DFT results

monoclinic KPaBr5 in C2/c by r²SCAN+rVV10 → average Bader volume of K 23.5 Å3, average Bader volume of Pa 20.9 Å3, average Bader volume of Br 41.5 Å3
Sr2RuO4 in I41/acd by r²SCAN → average Bader volume of Sr 16.3 Å3, average Bader volume of Ru 10.3 Å3, average Bader volume of O 13.3 Å3
triclinic C9H12LiNO3 in P-1 by r²SCAN+rVV10 → average Bader volume of Li 3.1 Å3, average Bader volume of C 9.3 Å3, average Bader volume of O 15.9 Å3, average Bader volume of N 11.0 Å3, average Bader volume of H 6.3 Å3
monoclinic CuScTe2 in C2/m by r²SCAN+rVV10 → average Bader volume of Cu 15.2 Å3, average Bader volume of Sc 11.8 Å3, average Bader volume of Te 36.5 Å3
Pd15Zn4Bi in P4/mmm by r²SCAN → average Bader volume of Pd 15.9 Å3, average Bader volume of Zn 11.3 Å3, average Bader volume of Bi 18.2 Å3
monoclinic C12H7CuN6O2 in P21 by r²SCAN+rVV10 → average Bader volume of Cu 12.4 Å3, average Bader volume of C 9.1 Å3, average Bader volume of O 18.9 Å3, average Bader volume of N 19.0 Å3, average Bader volume of H 5.6 Å3
monoclinic Ba2Ni(OH)6 in P21/c by r²SCAN+U → average Bader volume of Ba 22.8 Å3, average Bader volume of Ni 9.3 Å3, average Bader volume of O 14.8 Å3, average Bader volume of H 2.4 Å3
rhombohedral Sc2AsTe in R3m by r²SCAN → average Bader volume of Sc 12.0 Å3, average Bader volume of As 31.1 Å3, average Bader volume of Te 36.8 Å3
tetragonal K2NpS4 in I4/mmm by r²SCAN+rVV10 → average Bader volume of K 22.6 Å3, average Bader volume of Np 16.9 Å3, average Bader volume of S 34.6 Å3
orthorhombic NiRhPt in Cmcm by r²SCAN → average Bader volume of Ni 10.0 Å3, average Bader volume of Rh 13.9 Å3, average Bader volume of Pt 16.2 Å3
tetragonal Y5Cu4Zn in P4/mmm by r²SCAN → average Bader volume of Y 16.9 Å3, average Bader volume of Cu 25.1 Å3, average Bader volume of Zn 26.5 Å3
orthorhombic K2AgMnBr5 in Cmc21 by r²SCAN+U+rVV10 → average Bader volume of K 20.9 Å3, average Bader volume of Ag 21.6 Å3, average Bader volume of Mn 13.5 Å3, average Bader volume of Br 36.8 Å3
ZnC4O4·2H2O in C2/c by r²SCAN → average Bader volume of Zn 9.0 Å3, average Bader volume of H 1.9 Å3, average Bader volume of C 8.8 Å3, average Bader volume of O 16.1 Å3
orthorhombic YB2C in Pbam by r²SCAN → average Bader volume of Y 13.4 Å3, average Bader volume of B 7.7 Å3, average Bader volume of C 14.2 Å3
hexagonal NbAs (niobium monoarsenide) in P-6m2 by r²SCAN → average Bader volume of Nb 15.2 Å3, average Bader volume of As 20.0 Å3
cubic BaGa12Ge4 in Im-3 by r²SCAN → average Bader volume of Ba 26.2 Å3, average Bader volume of Ga 20.0 Å3, average Bader volume of Ge 23.0 Å3